HSE06 gives a tellurium-for-nickel substitution (Te_Ni) (site 2 of 2) in trilayer nickelate La-438 (1 in 6) (remark: doubtful: it includes the strain energy of another functional's geometry) a substitutional energy of -0.9 eV.

PBEsol gives a palladium-for-platinum substitution (Pd_Pt) in Pt-Ag-Cu compound PtAg₂Cu₃ [Cm] (1 in 9) a substitutional energy of 0.1 eV.

PBEsol predicts that a tellurium-for-indium substitution (Te_In) in indium monobismuthide (InBi) [P4/nmm] (1 in 16) (remark: doubtful: it relaxed to a cell whose proportions differ from the given one's by over 8%) has a substitutional energy of 0.7 eV.

LDA gives a gallium-for-titanium substitution (Ga_Ti) in tin titanium oxide (SnTiO₃) [P1̄] (1 in 6) (remark: doubtful: it includes the strain energy of another functional's geometry) a substitutional energy of 4.9 eV.

PBEsol+D3 gives a tin-for-arsenic substitution (Sn_As) in InGa₃P₂As₂ [Amm2] (1 in 8) (remark: doubtful: it includes the strain energy of another functional's geometry) a substitutional energy of 1.5 eV.

HSE06 gives P substituting for C (site 1 of 3) in Si4C3Ge [Pmn21] (1 in 12) (remark: doubtful: it includes the strain energy of another functional's geometry) a substitutional energy of 1.6 eV.

OFR2 predicts that a silver-for-copper substitution (Ag_Cu) (next to 3 Au, 5 In and 6 Ni) in Ni-Au-Cu-In compound Ni₅AuCu₂In₄ [P3m1] (1 in 6) (remark: doubtful: it includes the strain energy of another functional's geometry) has a substitutional energy of 0.2 eV.

HSE06 predicts that an iron-for-niobium substitution (Fe_Nb) in lanthanum niobium oxide (La₂NbO₅) [I4/m] (1 in 4) (remark: doubtful: two programs disagree under PBEsol) has a substitutional energy of 2.9 eV.

MACE-MPA-0 (machine-learned potential) gives an arsenic-for-oxygen substitution (As_O) in cubic antiperovskite Ca₃GeO [Pm3̄m] (1 in 7) a substitutional energy of 6.4 eV.

rVV10 gives a chromium-for-antimony substitution (Cr_Sb) in rhombohedral antimony tritelluride [R3̄m] (1 in 14) a substitutional energy of 0.3 eV.

AM05 gives a mercury-for-gold substitution (Hg_Au) (next to 1 Au, 1 In and 6 Sn) in Au-In-Sn compound Au₂InSn₃ [P6̄m2] (1 in 12) (remark: doubtful: it includes the strain energy of another functional's geometry) a substitutional energy of 0.6 eV.

rVV10 gives an antimony-for-selenium substitution (Sb_Se) in beryllium selenide (BeSe) [P4/nmm] (1 in 16) a substitutional energy of 3.0 eV.

LDA gives a silicon-for-arsenic substitution (Si_As) in In₄NPAs₂ [P4̄2m] (1 in 8) a substitutional energy of 1.4 eV.

PET-MAD-S 1.6 (machine-learned potential) predicts that Zn substituting for Ga in Cu2InGaTe4 [I-42m] (1 in 4) has a substitutional energy of -0.1 eV.

HSE06 predicts that Al substituting for Pt (next to 9 Cu and 3 Pt) in PtCu [Pmc21] (1 in 12) has a substitutional energy of -1.5 eV.

r2SCAN gives Co substituting for Si in Fe3Si [Fm-3m] (1 in 8) a substitutional energy of 0.5 eV.

r2SCAN+D3(BJ) predicts that a carbon-for-indium substitution (C_In) (site 2 of 2) in diindium pentatelluride (In₂Te₅) [P1] (1 in 8) has a substitutional energy of 5.2 eV.

HSE06 predicts that a thallium-for-aluminum substitution (Tl_Al) (site 2 of 3) in Y-Mn-Pt-Al compound Y₂MnPt₃Al₄ [C222] (1 in 12) (remark: doubtful: it includes the strain energy of another functional's geometry) has a substitutional energy of 2.1 eV.

r2SCAN gives a silver-for-rhodium substitution (Ag_Rh) in Hf-Rh-Cu-Al compound Hf₃RhCu₂Al₃ [P31m] (1 in 6) a substitutional energy of 2.1 eV.

r2SCAN predicts that Sn substituting for In (site 1 of 3) in AuInBi [P3m1] (1 in 12) has a substitutional energy of 0.3 eV.

PBEsol predicts that As substituting for Zn in chalcopyrite ZnGeP2 [I-42d] (1 in 8) has a substitutional energy of 2.9 eV.

PBEsol gives a lutetium-for-palladium substitution (Lu_Pd) in palladium diselenide (PdSe₂) [Pa3̄] (1 in 8) (remark: doubtful) a substitutional energy of -1.9 eV.

PBEsol predicts that a molybdenum-for-iron substitution (Mo_Fe) in Fe-Au-Zn compound FeAuZn [P4/nmm] (1 in 8) has a substitutional energy of 0.2 eV.

PBEsol gives a germanium-for-indium substitution (Ge_In) (site 2 of 6) in In₆Ga₂As₇Sb [Cm] (1 in 18) (remark: doubtful) a substitutional energy of 0.8 eV.